We ran DFT (PBEsol) on ZnSnO3 (space group C2/m) and found that its formation enthalpy is -1.6 eV per atom. When Ti2Sn2S5Se3 (space group Pm, #6) is calculated with rev-vdW-DF2, the formation enthalpy is -0.8 eV per atom. When PtPdCo2Si2Ge2 (space group Pm, #6) is calculated with MACE-MPA-0 (machine-learned potential), the formation enthalpy is -0.5 eV per atom. We ran r2SCAN meta-GGA on Ag2Co2AlGaO6 (space group Pmm2, #25) (remark: not the ground state; doubtful: it includes the strain energy of another functional's geometry) and found that its formation enthalpy is -1.4 eV per atom. We ran rVV10 on a two-dimensional structure of TiVTe4 (space group P2/m, #10) (1 layer) and found that its formation enthalpy is -0.3 eV per atom. When Sc2Ge2Se3S2 (space group P-3m1, #164) is calculated with PET-OMat-S (machine-learned potential) (remark: doubtful: it includes the strain energy of another functional's geometry), the formation enthalpy is -1.0 eV per atom. We ran rev-vdW-DF2 on a sheet of CoNiBr4 (space group P2/m) (1 layer) and found that its formation enthalpy is -0.5 eV per atom. We ran MACE-MPA-0 (machine-learned potential) on Si5C (space group Imm2, #44) (remark: doubtful: it relaxed to a cell whose proportions differ from the given one's by over 8%) and found that its formation enthalpy is 0.2 eV per atom. We ran DFT (PBE) on ScAl2InO6 (space group R3) (remark: doubtful: it includes the strain energy of another functional's geometry) and found that its formation enthalpy is -2.7 eV per atom. We ran PBEsol+D3(BJ) on a two-dimensional structure of BiSbSeTe2 (space group P2/m, #10) (1 layer) (remark: doubtful: it includes the strain energy of another functional's geometry) and found that its formation enthalpy is -0.1 eV per atom. When PdNiBi2 (space group P-3m1, #164) is calculated with DFT (PBE), the formation enthalpy is -0.1 eV per atom. When BaLaBiCl8 (space group C2) is calculated with AM05, the formation enthalpy is -1.9 eV per atom.